Task: estimate the HISS result for a H interstitial defect complexed with an O interstitial defect in c-Si (net spin 0 μB at charge +1 and 1 μB at charge 0) (remark: one charge is never the lowest (negative U); such values missed their lab check).
Answer: vertical luminescence energy for conduction-band electron capture, initial defect charge +1 0.12 eV, vertical optical ionization energy, electron to the conduction band, initial charge state 0 0.35 eV, photon energy of vertical emission on hole capture at charge 0, if radiative 1.08 eV and E$_{abs}$ for hole photoemission to the valence band from q = +1 (vertical) 1.30 eV

Task: estimate the DD-r2SCAN result for Hf-site Lu in m-HfO$_2$ (net spin 2 μB at charge +1 and 1 μB at charge 0) (remark: the same atoms are lower as another defect; such values missed their lab check).
Answer: vertical luminescence energy for conduction-band electron capture, initial defect charge +1 4.66 eV

Q: What does HISS give for N-site P in beta-Si$_3$N$_4$ (on the N site with 3 Si neighbours at a mean 1.73 Å, net spin 0 μB at charge +2 and 1 μB at charge +1) (remark: one charge is never the lowest (negative U); such values missed their lab check)?
A: The vertical luminescence energy for conduction-band electron capture, initial defect charge +2 is 2.27 eV, the vertical optical ionization energy, electron to the conduction band, initial charge state +1 is 6.41 eV, the photon energy of vertical emission on hole capture at charge +1, if radiative is 0.22 eV and the E$_{abs}$ for hole photoemission to the valence band from q = +2 (vertical) is 4.36 eV.

Q: What does DFT-r2SCAN give for interstitial Au in 4H-SiC in P63mc (net spin 1 μB at charge +2 and 0 μB at charge +1, in a metastable form at charge +1) (remark: such energies were too low in their lab check)?
A: The vertical luminescence energy for conduction-band electron capture, initial defect charge +2 is 2.11 eV and the E$_{abs}$ for hole photoemission to the valence band from q = +2 (vertical) is 0.49 eV.

Task: estimate the DD-r2SCAN result for Mn on Ga's site next to a vacancy of Ga in wurtzite GaN in P63mc (net spin 5 μB at charge 0 and 4 μB at charge -1) (remark: the spin is unsure; such values missed their lab check).
Answer: vertical luminescence energy for conduction-band electron capture, initial defect charge 0 1.33 eV, vertical optical ionization energy, electron to the conduction band, initial charge state -1 2.54 eV, photon energy of vertical emission on hole capture at charge -1, if radiative 1.15 eV and E$_{abs}$ for hole photoemission to the valence band from q = 0 (vertical) 2.36 eV

Q: What does DD-r2SCAN give for interstitial Ir in α-quartz SiO2 in P3221 (net spin 0 μB at charge -1 and 1 μB at charge -2, in a metastable form at charge -1) (remark: such values missed their lab check)?
A: The vertical luminescence energy for conduction-band electron capture, initial defect charge -1 is 1.15 eV, the vertical optical ionization energy, electron to the conduction band, initial charge state -2 is 4.35 eV, the photon energy of vertical emission on hole capture at charge -2, if radiative is 6.23 eV and the E$_{abs}$ for hole photoemission to the valence band from q = -1 (vertical) is 9.43 eV.